Calculated properties

HSE06 run on hexagonal CoLa3Mg3Pd2 [P-62m, No. 189] finished: average DOS within approximately ±0.2 eV of the Fermi level = 0.607 states/eV per atom
SCAN+rVV10 run on D03-ordered triiron aluminide, -1% (111) biaxial strain (remark: doubtful) finished: strain energy = 1.502 meV per atom, average in-plane stress (tensile positive) = -3.405 GPa
LDA run on triclinic C16H16N2Te4 [P-1, No. 2] (remark: doubtful) finished: hole effective mass (harmonic mean over directions) = 1.569 mₑ
r2SCAN run on tetragonal MgN4Sc2Si [I-42m, No. 121], lattice parameters set to MgGa2SiN4 values finished: average nearest-neighbor distance = 1.823 angstrom, mean distance between the scandium site and the 4 closest atoms = 2.003 angstrom
r2SCAN run on tetragonal Co2RuTa [P4/mmm, No. 123] finished: volume per atom = 12.7 Å³ per atom
r2SCAN run on tetragonal Cs2HI [P4/mbm, No. 127], -0.5% (001) biaxial strain finished: theoretical minimum direct band gap = 3.391 eV
PBEsol+DMFT run on trigonal Co5IrNi4 [P3m1, No. 156], under an applied pressure of 7.5 GPa finished: theoretical bandgap = 0.00 eV
r²SCAN+D4 run on 3R-CuLaO2, +1.6% (10-10) biaxial strain (remark: doubtful) finished: hole effective mass (harmonic mean over directions) = 2.197 mₑ
HSE06 run on tetragonal Ca2Ge3MgPt4 [P-4m2, No. 115], -3% biaxial strain in (110), no Poisson relaxation finished: theoretical bandgap = 0.00 eV
HSE06 run on monoclinic ordered Zn0.2Cd0.2Hg0.6S0.4Te0.6 [Pm, No. 6], +1% biaxial strain in (001), no Poisson relaxation finished: theoretical bandgap = 0.00 eV
r2SCAN run on tetragonal ordered Sn0.5Si6.5Pb [P-42m, No. 111] finished: bulk modulus K = 79 GPa
HSE06 run on rhombohedral CSi8Sn [R3m, No. 160] finished: enthalpy of formation = 0.32 eV/atom
PBEsol run on orthorhombic Al8Cu3Ti [C222, No. 21], under an applied pressure of 12 GPa finished: volume per atom = 14.1 Å³ per atom
r2SCAN run on EuHCl [P4/nmm], -0.5% uniaxial strain along [110] finished: theoretical bandgap = 0.48 eV
LDA run on V2AlB2 [Cmmm], on the lattice of Mn2AlB2 finished: net magnetization = 0.04 μB/atom
PBEsol run on tetragonal MoNbPt6 [P4/mmm, No. 123] finished: average DOS within approximately ±0.2 eV of the Fermi level = 0.968 states/eV per atom, electron spin polarization in an energy window around E_F = 36.77 %, maximum local spin moment = 1.473 Bohr magnetons
PET-OMat-S (machine-learned potential) run on tetragonal C2RuSc [P4/nmm, No. 129] finished: enthalpy of formation = -0.14 eV/atom
HSE06+D3 run on monoclinic C10H9BrClNO2 [P2_1, No. 4], under an applied pressure of 2 GPa finished: theoretical bandgap = 4.86 eV
MS0 run on cubic CdLi2Sn [F-43m, No. 216] finished: volume per atom = 18.7 Å³ per atom
EAM (force field) run on Co2Cu4Al [R3m] finished: lowest q = 0 optical phonon frequency ν_opt (minus sign if imaginary) = 38.15 cm⁻¹
PBEsol run on trigonal As2CoRh [P-3m1, No. 164] (remark: without LO-TO splitting) finished: ω_max(Γ) = 277 cm⁻¹
MVS run on tetragonal Al2CoFeIr2Ta2 [P-4m2, No. 115] finished: average DOS within approximately ±0.2 eV of the Fermi level = 0.409 states/eV per atom, electron spin polarization in an energy window around E_F = 73.82 %, maximum local spin moment = 1.740 Bohr magnetons
PBEsol+D3(BJ) run on monoclinic Cu2HgS2SeSiTe [Cm, No. 8] (remark: doubtful: it includes the strain energy of another functional's geometry) finished: enthalpy of formation = -0.27 eV/atom
LDA run on trigonal AgHf2N3 [P-3m1, No. 164] (remark: without LO-TO splitting) finished: ω_max(Γ) = 635 cm⁻¹
rVV10 run on trigonal PtSe2Te2W [P-3m1, No. 164] finished: lowest q = 0 optical phonon frequency ν_opt (minus sign if imaginary) = 23.48 cm⁻¹
DD-RSH-CAM run on orthorhombic Hg2MgSe6Zn3 [Pmm2, No. 25], under an applied pressure of 2 GPa finished: theoretical minimum direct band gap = 1.564 eV
PBEsol run on Co5Fe2 [C2/m] finished: ρ = 9.068 g/cm3, average nearest-neighbor distance = 2.448 angstrom, unit-cell edge length a = 7.821 angstrom, lattice parameter b = 3.477 angstrom, c-axis lattice parameter = 5.527 angstrom, lattice angle β of the conventional cell = 98.05 °
r2SCAN run on orthorhombic Cs2Na2NiPdSe4 [Pmm2, No. 25] finished: ρ = 4.581 g/cm3, average nearest-neighbor distance = 2.768 angstrom, unit-cell edge length a = 3.697 angstrom, lattice parameter b = 7.877 angstrom, c-axis lattice parameter = 9.867 angstrom, mean first-shell distance ⟨R⟩ for the Na site = 3.408 angstrom
rMGGAC run on trigonal GeIn2O5Sn [P3m1, No. 156] finished: theoretical minimum direct band gap = 0.677 eV
PBEsol run on Cu4ReTe3Se [Cm] finished: enthalpy of formation = 0.19 eV/atom
SCAN run on wurtzite indium nitride, +0.75% (0001) biaxial strain (remark: doubtful: the gap is so narrow that the bands may be crossed or inverted) finished: theoretical bandgap = 0.04 eV [observed: unstrained InN (wurtzite, P63mc): band gap 0.7 eV (298 K, approximate)]
r2SCAN run on trigonal ordered CdS0.5Se0.5 [P3m1, No. 156] finished: enthalpy of formation = -0.77 eV/atom